BeCd2Te3 [P3m1], +2.4% biaxial strain in the (0001) plane | r²SCAN | a 4.519 Å | c 21.67 Å | calculated density 5.343 g/cm3 | average nearest-neighbor distance ⟨dNN⟩ 2.662 Å | shortest Cd nearest-neighbour distance 2.809 Å | maximum distance from Cd to its first-shell neighbors 2.823 Å